First-principles data

Compound, System, Theory, Remark, Minimum interatomic distance to Rh [Å]
Rh_i in amorphous La2Si2O7, "charge +2, mean over cells' lowest sites", DFT-r2SCAN, this method missed its lab check; a learned potential made the glass, 1.99